Calculated properties

r²SCAN shifted to the HSE06 gap run on Rb3Ag2CaF9 (space group P-3m1) finished: 589 nm refractive index = 0.85